At the HISS level, N substituting for O near the SiO₂/GaN interfaces on both polar faces (2.6 Å deep in a-SiO₂ on N-face GaN (000-1), interface 2, 2 Si neighbours) (remark: one site in one model; shallow levels aren't counted; includes a wider rearrangement of the stack; a more oxidized form may be more stable) shows a stable charge with the Fermi level at the VBM of GaN of 3 e and a stable charge with the Fermi level at the CBM of GaN of -1 e.
According to ωB97M-V/SMD//B3LYP-D4, the intermediate in the aqueous cleavage of the Si-O bond of Si(OH)3-OPO(OH)2 (a cluster model of phosphosilicate glass) by HO2⁻ (keeping its O-O bond) (3 further explicit waters, etchant at 1 mol/L, associative path; at this point: adduct) has a Si-O Wiberg bond order (bond to the leaving group) of 0.47, an intrinsic atomic orbital charge on the central Si of 1.86 e and an intrinsic atomic orbital charge on the leaving O of -0.99 e.
According to DD-PBE0 on HSE06 geometries, the Sc_{Hf}–Si_{Hf} complex in monoclinic HfO₂ (P2₁/c) (charge -2, spin 1/2, about C1 symmetry, nucleus: Si with 3 O at 1.66 to 1.68 Å, part of the defect and with the most spin) has a net spin on the atom (in its Voronoi cell) of 0.610 electrons.
According to r²SCAN+rVV10, HF-modified GaN(0001) (3.8 HF adsorbed per nm², top Ga initially 75% OH-capped and 25% H₂O-capped) (1.05 nm² slab cell) (remark: a rebuilt layer, which a real surface needn't reach; the polar slab has an unscreened field; the starting surface has a lower form) has a mean Bader charge (added H bonded to 1 N) of 0.38 e and a mean H-N bond length (added H bonded to 1 N) of 1.020 Å.
At the r2SCAN level, an O atom (bonded to 2 In and 1 Ga; 3.77 Å from the defect) at an O vacancy with one H 2.6 Å away (charge -1; as H on metal; the missing O was bonded to 2 In and 2 Zn; the metals nearest to the vacant site are In at 1.6 Å, In at 1.9 Å, Zn at 2.6 Å, Zn at 2.7 Å and Zn at 2.9 Å) in amorphous phase of In-Ga-Zn-O with 5:1:6 cation stoichiometry (remark: not checked against measurements; a learned potential made the glass; it may ionize in a larger cell; metals trap two of the electrons, and in HSE06 such forms are almost never as stable as charge +1; without the cell's charged background, about 0.2 eV higher per unit of positive charge; with the core hole its sign may differ) shows an initial-state O 1s binding-energy shift (relative to its element's mean in the defect-free film) of -0.02 eV and an initial-state O 1s binding-energy shift (relative to the same atom without the defect) of -0.07 eV.
According to RPBE on rescaled rev-vdW-DF2 geometries, O diffusing outward at the Si/Ti-terminated (131) surface of TiSi₂ in the C54 structure (axes a < b < c, the most weakly bound atom of an adsorbed layer of 9.5 O atoms/nm² (7 per cell), with the others left on the surface, from its most stable site 2.15 to 4.3 Å deep to that up to 2.15 Å deep) (remark: not checked against measurements; a lower route may have been missed; not the effective barrier, as the route passes a lower minimum that would trap the atom) has an energy of the saddle point relative to the starting site (without zero-point energy) of 0.41 eV.
According to collision-limit rate theory on CCSD(T)//ωB97X-D3(BJ), gas-phase ligand exchange between Zr(CH₃)F₃ and Al(CH₃)₃ to form Zr(CH₃)₂F₂ and Al(CH₃)₂F (remark: not checked against measurements; no saddle was found, and the real rate may be far lower; the pair may be trapped as a complex) has a log10 of an upper bound on the rate constant in cm³ molecule⁻¹ s⁻¹ (100 °C, high-pressure limit) of -11.6, a log10 of an upper bound on the rate constant in cm³ molecule⁻¹ s⁻¹ (200 °C, high-pressure limit) of -10.9, a log10 of an upper bound on the rate constant in cm³ molecule⁻¹ s⁻¹ (300 °C, high-pressure limit) of -10.5 and a log10 of an upper bound on the rate constant in cm³ molecule⁻¹ s⁻¹ (400 °C, high-pressure limit) of -10.2.
At the HSE06 level, the Hf_{Si}–S_{O} complex in alpha-quartz SiO₂ (charge -1, spin 1/2, about C1 symmetry, nucleus: O with 2 Si at 1.59 to 1.64 Å, 3.82 Å from the atom with the most spin) (remark: this charge is never the stable one) shows a principal ¹⁷O hyperfine value (smallest in size) of -14.3 MHz, a principal ¹⁷O hyperfine value (middle in size) of -14.5 MHz, a principal ¹⁷O hyperfine value (largest in size) of -27.2 MHz and a core-polarization part of the isotropic ¹⁷O hyperfine coupling of 3.01 MHz.
According to LC-ωPBE, a Ga dangling bond (backed by three As) near the interface of HfO2 on GaAs(110) (1.0 Å into the GaAs from interface 2, the lower (110) face of GaAs against HfO2, total charge 0, reaction: Ga• + NH3 → Ga-NH2 + H) (remark: one path at one site in one model; the released atom ends up bonded, not free; not checked against measurements) has an energy of the transition state relative to the neutral dangling bond alone and NH3 in the gas of 1.10 eV and an energy of the final state relative to the neutral dangling bond alone and NH3 in the gas of -0.10 eV.
According to binary-encounter-Bethe (BEB) theory on G0W0 levels//ωB97X-D3(BJ), gaseous IrF(CO)2 (name: dicarbonylfluoroiridium) (remark: not checked against measurements) has a peak total electron-impact ionization cross section of 12.8 Å² and an electron energy at the peak of the ionization cross section of 90 eV.
According to transition-state theory with Eckart tunneling on ωB97M-V//ωB97X-D3(BJ), the vapor-phase conversion of SnCl₄ to Sn(CH₃CH(CH₃)O)Cl₃ by protonolysis with CH₃CH(CH₃)OH (byproduct HCl) (remark: this method missed its lab check on rates) has a log10 of the rate constant in cm³ molecule⁻¹ s⁻¹ (100 °C, high-pressure limit) of -20.7, a log10 of the rate constant in cm³ molecule⁻¹ s⁻¹ (200 °C, high-pressure limit) of -19.5, a log10 of the rate constant in cm³ molecule⁻¹ s⁻¹ (300 °C, high-pressure limit) of -18.7 and a log10 of the rate constant in cm³ molecule⁻¹ s⁻¹ (400 °C, high-pressure limit) of -18.2.
According to G0W0@ωB97X-D3(BJ)//ωB97X-D3(BJ), gaseous Te(NMe2)(OH) (name: (dimethylamido)(hydroxo)tellurium) (remark: not checked against measurements) has a binding energy of occupied level 8 (counted from the highest, with levels of like energy grouped) of 15.2 eV, a binding energy of occupied level 9 (counted from the highest, with levels of like energy grouped) of 15.5 eV, a binding energy of occupied level 10 (counted from the highest, with levels of like energy grouped) of 15.8 eV, a binding energy of occupied level 11 (counted from the highest, with levels of like energy grouped) of 16.4 eV, a binding energy of occupied level 12 (counted from the highest, with levels of like energy grouped) of 19.1 eV and a binding energy of occupied level 13 (counted from the highest, with levels of like energy grouped) of 21.3 eV.